Computed values

* amorphous In-Ga-Zn oxide (In:Ga:Zn = 1:2:1), O atom (neighbours Ga at 1.82 Å (which has 4 O), Ga at 1.86 Å (4 O), Zn at 2.05 Å (4 O); 2.8 Å from the defect) at an O vacancy with one H 3.3 Å away (charge -1; as H on metal; the missing O was bonded to 2 Ga and 1 Zn; the metals nearest to the vacant site are In at 1.5 Å, Ga at 1.8 Å, Zn at 2.1 Å, In at 3.2 Å and Ga at 3.3 Å): r2SCAN ΔSCF (remark: not checked against measurements; a learned potential made the glass; metals trap two of the electrons, and in HSE06 such forms are almost never as stable as charge +1; without the cell's charged background, about 0.2 eV higher per unit of positive charge) O 1s XPS binding energy shift vs. the mean over O atoms in the defect-free film -0.24 eV
* HfO2/SiO2 on (001) Si0.75Ge0.25 coherently strained to silicon, O atom (bonded to 2 Si at 1.65 to 1.66 Å with an angle of 160°; 2.7 Å from the defect's centre; 2.4 Å into the amorphous SiO2 from the Si0.75Ge0.25/SiO2 interface at the channel's upper face) at a Si dangling bond (backed by one Ge, one O and one Si) with added OH (charge 0; 0.2 Å into the amorphous SiO2 from the Si0.75Ge0.25/SiO2 interface at the channel's upper face) in a stack: PBEsol ΔSCF on HSE06 geometries (remark: atoms' shifts narrowly missed their lab check; one small model of the interface; the alloy is an ordered stand-in) O 1s core-electron binding energy (CEBE) minus its mean inside the amorphous SiO2 on the channel's top face without the defect 0.32 eV, initial-state component of the O 1s BE shift with respect to the mean line in the undefected amorphous SiO2 on the channel's upper face 0.47 eV, screening contribution to the O 1s CLS vs. the mean line in defect-free amorphous SiO2 on the upper face of the channel -0.15 eV
* amorphous InZnO_x (In/Zn = 5/1), O atom (neighbours In at 2.14 Å (which has 6 O), In at 2.15 Å (7 O), In at 2.19 Å (6 O), In at 2.26 Å (5 O)), defect-free, quenched sample 6: LAK ΔSCF on r2SCAN geometries (remark: not checked against measurements; a learned potential made the glass) O 1s XPS binding energy shift vs. the mean over O atoms in the defect-free film 0.00 eV
* all-amorphous HfO2-on-InGaZnO4 stack, added O atom (bonded to 1 O at 1.46 Å, 1 Hf at 2.10 Å and 1 Zn at 2.18 Å; 0.5 Å into the amorphous HfO2 from the interface) at interstitial O (charge 0; 0.5 Å into the amorphous HfO2 from the interface) in a stack: PBEsol ΔSCF on HSE06 geometries (remark: atoms' shifts narrowly missed their lab check; one small model of the interface; a final state kept from drawing electrons into an empty level) ΔE_B(O 1s) referenced to the average line position inside the a-HfO2 layer without the defect 2.06 eV, O 1s initial-state shift with respect to the average binding energy in the interior of the amorphous HfO2 without the defect 2.00 eV, core-hole screening part of the oxygen 1s XPS peak shift from the mean position inside the defect-free amorphous HfO2 layer 0.06 eV
* orthorhombic-phase Hf0.5Zr0.5O2 with TiN(111) top and bottom electrodes and 5.6 O atoms added per nm², O atom (bonded to 2 Hf at 2.11 to 2.33 Å, 1 Zr at 2.21 Å and 1 La at 2.36 Å; bonded to the added La; 4.1 Å into the orthorhombic Hf0.5Zr0.5O2 from the electrode's outer plane that the polarization points away from) at La on Zr's site (2.9 Å into the orthorhombic Hf0.5Zr0.5O2 from the electrode's outer plane that the polarization points away from) in a stack: r2SCAN ΔSCF (remark: atoms' shifts narrowly missed their lab check; one small model of the interface; the oxide has a head-to-head domain wall; the shift's zero is unsure by a few tenths of an eV) O 1s CLS referenced to the mean line 3 to 5.5 Å from the electrode in the orthorhombic Hf0.5Zr0.5O2 without the defect -0.45 eV
* amorphous InZnO_x (In/Zn = 1/2), O atom (neighbours Zn at 2.00 Å (which has 4 O), In at 2.13 Å (5 O), In at 2.19 Å (6 O), In at 2.20 Å (5 O)), defect-free, quenched sample 4: HSE06 ΔSCF on r2SCAN geometries (remark: not checked against measurements; a learned potential made the glass) O 1s XPS binding energy shift vs. the mean over O atoms in the defect-free film 0.25 eV
* hydroxylated hexagonal La2O3(0001) with a surface OH concentration of 10.0 × 10¹⁴ cm⁻², O atom (bonded to H and C, and to La of the surface; donating an H bond to O) of intact adsorbed acetylacetone (enol), coverage 0.83 per nm²: HSE06 ΔSCF on r2SCAN+rVV10 geometries (remark: not checked against measurements; one of several forms of this termination; the surface is metastable, as it has a lower form; at best metastable, as a reacted form is lower; a bond of the surface opens; a little less sure, as it converged slowly) oxygen 1s core-level binding-energy shift relative to O bonded to H and C in gaseous Hacac -3.04 eV
* amorphous InGaO_x (In/Ga = 1/2), O atom (of a hydroxyl; neighbours Ga at 1.88 Å (which has 4 O), Ga at 1.91 Å (5 O); H at 0.984 Å; 0.98 Å from the defect) at interstitial H (charge +1; as a hydroxyl; nearest metals Ga at 2.6 Å, Ga at 2.6 Å, Ga at 2.7 Å, Ga at 3.1 Å and In at 3.3 Å): LAK ΔSCF on r2SCAN geometries (remark: a learned potential made the glass; includes a lasting rearrangement of the glass; without the cell's charged background, about 0.2 eV higher per unit of positive charge) O 1s XPS binding energy shift vs. the mean over O atoms in the defect-free film 1.73 eV
* amorphous HfO2 on monolayer WSe2, O atom (bonded to 1 H at 0.96 Å and 2 Hf at 2.13 Å; bonded to the added H; 1.6 Å into the amorphous HfO2 from the interface) at an O vacancy with added H (charge +3; 0.9 Å into the amorphous HfO2 from the interface) in a stack: r2SCAN ΔSCF on HSE06+D3(BJ) geometries (remark: atoms' shifts narrowly missed their lab check; one small model of the interface; includes a wider rearrangement of the stack; an unsure alignment; atoms move off their sites; the passivant doesn't stay bonded at the defect) ΔE_B(O 1s) referenced to the average line position inside the a-HfO2 layer without the defect 2.13 eV
* rhombohedral LaAlO3 (space group R-3c), N on O's site next to interstitial H, charge 0, atom: O with 2 Al at 1.91 Å and 4 La at 2.44 to 2.82 Å, 4.7 Å from the defect: PBEsol ΔSCF on r2SCAN geometries (remark: such values missed their lab check) O 1s binding energy shift with respect to the pristine bulk 0.08 eV
* amorphous multicomponent oxide with In, Ga and Zn cations in a mole ratio of 2:1:2, O atom (of a hydroxyl; neighbours Zn at 1.93 Å (which has 4 O), Zn at 1.96 Å (4 O); H at 0.985 Å; 0.99 Å from the defect) at interstitial H (charge -1; as a hydroxyl; nearest metals Zn at 2.4 Å, In at 2.5 Å, Zn at 2.6 Å, Zn at 3.0 Å and In at 3.0 Å): HSE06 ΔSCF on r2SCAN geometries (remark: a learned potential made the glass; it may ionize in a larger cell; metals trap two of the electrons, and in HSE06 such forms are almost never as stable as charge +1; includes a lasting rearrangement of the glass; without the cell's charged background, about 0.2 eV higher per unit of positive charge) O 1s XPS binding energy shift vs. the mean over O atoms in the defect-free film 0.79 eV
* amorphous InGaO_x (In/Ga = 1/5), O atom (neighbours Ga at 1.86 Å (which has 4 O), Ga at 1.87 Å (4 O), In at 2.17 Å (6 O)), defect-free, quenched sample 8: r2SCAN ΔSCF (remark: not checked against measurements; a learned potential made the glass) O 1s XPS binding energy shift vs. the mean over O atoms in the defect-free film -0.35 eV